Calculated properties

body-centered cubic molybdenum
functional: PBE+rVV10L
mean density of states in a window of roughly ±0.2 eV centred on EF: 0.628 states/eV per atom
mean Fermi speed: 7.877 10⁵ m/s

ordered CdS₀.₂₅Se₀.₅Te₀.₂₅ (space group Pmm2, no. 25), -2% uniaxial strain along [010]
functional: HSE
computed bandgap energy: 1.06 eV

ordered Sb₂S₁.₅Se₁.₅, freestanding sheet, +2% biaxial strain in its plane
functional: GGA-PBEsol
computed minimum vertical band gap: 0.860 eV

ordered Mg₀.₂₅Hg₀.₅Zn₀.₂₅Te (space group Pmm2, no. 25)
functional: MACE-MPA-0 (machine-learned potential)
atomic volume: 34.6 A^3/atom

La3Ti2N3O4 (space group I-4m2), at 12 GPa
functional: GGA-PBEsol
electron effective mass m*: 0.39 m0

TiRuO₄ (space group P4̄2₁m, no. 113), +1% biaxial strain in the (100) plane, other dimensions held
functional: GGA-PBEsol
computed bandgap energy: 0.00 eV

Cs₂PtC₂ (space group P3̄m1, no. 164), -2.25% biaxial strain in the (10-10) plane, other dimensions held
functional: GGA-PBE
electron effective mass m*: 0.29 m0

AuCu3Sn4 (space group C2), +0.5% biaxial strain in the (001) plane
functional: r²SCAN
mean density of states in a window of roughly ±0.4 eV centred on EF: 0.314 states/eV per atom
strain energy per atom: 0.473 meV per atom
direction-averaged in-plane stress σip (positive for tension): 0.686 GPa

CuZnO2 (space group P-6m2)
functional: GGA-PBE
lowest zone-centre optic mode frequency (negative when imaginary): 139.9 1/cm

Pr₄CoIn₆Ga₆ (space group Im3̄m, no. 229)
functional: GGA-PBE
atomic volume: 22.8 A^3/atom

Mg3Se2S (space group Cmc21), +1.5% biaxial strain in the (010) plane, other dimensions held
functional: GGA-PBEsol
hole effective mass mh* harmonically averaged over directions: 0.616 m0
strain energy per atom: 3.704 meV per atom
direction-averaged in-plane stress σip (positive for tension): 1.586 GPa

AgTaO3 (space group R-3c)
functional: r²SCAN
lattice constant a: 5.526 Å
cell parameter along the c axis: 13.79 Å
crystallographic density Dx: 9.204 g/cm^3
average nearest-neighbor distance ⟨dNN⟩: 2.081 Å
lab value: AgTaO3 (perovskite type): density = 9.244 g/cm³ (X-ray cell volume)

CdMg3S4 (space group P3m1)
functional: GGA-PBEsol
remark: without LO-TO splitting
highest phonon wavenumber at q = 0 (without LO–TO splitting): 384 1/cm

CdZnSSe (space group Pmm2), +1.5% biaxial strain in the (100) plane
functional: GGA-PBEsol
remark: without LO-TO splitting
highest phonon wavenumber at q = 0 (without LO–TO splitting): 265 1/cm

KLuTi2O6 (space group Amm2)
functional: GGA-PBEsol
remark: doubtful: it includes the strain energy of another functional's geometry
ΔEf: -3.04 eV per atom

InGa3Te4 (space group P3m1), +2% uniaxial strain along [1-100], other dimensions held
functional: PBE+D3(BJ)
remark: doubtful: the gap is so narrow that the bands may be crossed or inverted
computed minimum vertical band gap: 0.072 eV

Ti₂NbTa₂C₅ (space group R3m, no. 160), -0.5% biaxial strain in the (0001) plane
functional: GGA-PBE
strain component in the direction normal to (0001): 0.318 %

Li₂NbBiO₆ (space group R3, no. 146)
functional: GGA-PBEsol
hole effective mass mh* harmonically averaged over directions: 2.054 m0

BiSbTe₃ (space group Pnma, no. 62)
functional: HSE06@PBE
computed bandgap energy: 0.64 eV

MgCd₅S₆ (space group P3m1, no. 156)
functional: PBE+D3(BJ)
computed minimum vertical band gap: 1.407 eV

Si₂CGe (space group P3m1, no. 156)
functional: PBEsol+D3
mean density of states in a window of roughly ±0.2 eV centred on EF: 0.232 states/eV per atom

aluminum thiophosphate (AlPS₄) (space group I222, no. 23), +1.6% biaxial strain in the (001) plane
functional: rev-vdW-DF2
remark: without LO-TO splitting
highest phonon wavenumber at q = 0 (without LO–TO splitting): 556 1/cm

GeSi5N8 (space group Pm), +0.8% biaxial strain in the (001) plane
functional: GFN1-xTB (tight binding)
atomic volume: 11.7 A^3/atom

HfIn₃N₄ (space group Pm3̄m, no. 221)
functional: GGA-PBEsol
ΔEf: -0.20 eV per atom